DFT results

Pm-3m BaZrO3(100) on P213 ZrOS(100), fit 2
functional: r2SCAN+rVV10
interfacial work of separation: 2.28 J/m²
smallest cross-interface atomic separation: 2.09 Å
interface dipole (ID): -0.813 eV

film of hexagonal Hf (10-11) on rock-salt MgO (100)
functional: r2SCAN+rVV10
remark: this method failed a lab check: work of separation
interfacial work of separation: 1.43 J/m²

Fm-3m NdSe(100) on P41212 Ti5Si4(001)
functional: r2SCAN+rVV10
interfacial work of separation: 1.62 J/m²
smallest cross-interface atomic separation: 2.56 Å
work function difference (film minus the substrate): -1.09 eV

film of orthorhombic Sr2Sn (100) on trigonal BaSb2O6 (11-20)
functional: r2SCAN+rVV10
interfacial work of separation: 2.23 J/m²
smallest cross-interface atomic separation: 2.35 Å
interface dipole (ID): -1.69 eV

P21/m V2O5(001) on R-3m Bi2Te2S(0001)
functional: r2SCAN+rVV10
interfacial work of separation: 0.263 J/m²
smallest cross-interface atomic separation: 3.01 Å
interface dipole (ID): 1.94 eV

Pm-3m SrTiO3(110) on P42/mnm SnO2(110)
functional: r2SCAN+rVV10
interfacial work of separation: 1.07 J/m²
smallest cross-interface atomic separation: 2.03 Å
interface dipole (ID): -1.05 eV

F-43m GaN(100) on P42/mnm TiO2(100)
functional: r2SCAN+rVV10
interfacial work of separation: 3.26 J/m²
smallest cross-interface atomic separation: 1.80 Å
interface dipole (ID): 1.08 eV

film of L12 NbIr3 (110) on fluorite ThO2 (110)
functional: r2SCAN+rVV10
remark: this method failed a lab check: work of separation
interfacial work of separation: 2.65 J/m²

Pnma ScAlO3(001) on Pnma GdAlO3(100)
functional: r2SCAN+rVV10
interfacial work of separation: 3.87 J/m²
smallest cross-interface atomic separation: 1.85 Å
interface dipole (ID): 0.403 eV

film of antifluorite Li2O (111) on antifluorite Na2Te (111)
functional: r2SCAN+rVV10
interfacial work of separation: 0.304 J/m²
smallest cross-interface atomic separation: 2.54 Å
interface dipole (ID): -0.318 eV

film of tetragonal MnIr (101) on orthorhombic YAlO3 (110), fit 3
functional: r2SCAN+rVV10
remark: this method failed a lab check: work of separation
interfacial work of separation: 1.27 J/m²

Pm-3m BaSnO3(100) on I4/mmm Rb2HgO2(001)
functional: r2SCAN+rVV10
interfacial work of separation: 1.78 J/m²
smallest cross-interface atomic separation: 2.19 Å
interface dipole (ID): 4.04 eV

film of cubic KBr (100) on rhombohedral AgInO2 (01-12)
functional: r2SCAN+rVV10
interfacial work of separation: 0.470 J/m²
smallest cross-interface atomic separation: 2.85 Å
interface dipole (ID): -1.00 eV

film of cubic LaS (100) on bcc Mo (100), fit 3
functional: r2SCAN+rVV10
interfacial work of separation: 2.14 J/m²
smallest cross-interface atomic separation: 2.52 Å
work function difference (film minus the substrate): -1.92 eV

film of cubic Li2S (110) on rhombohedral LaCuO2 (01-12)
functional: r2SCAN+rVV10
interfacial work of separation: 0.610 J/m²
smallest cross-interface atomic separation: 1.90 Å
interface dipole (ID): 0.198 eV

film of α-SrTa2O6 (100) on rhombohedral LaAlO3 (10-14)
functional: r2SCAN+rVV10
interfacial work of separation: 3.14 J/m²
smallest cross-interface atomic separation: 1.93 Å
interface dipole (ID): -0.705 eV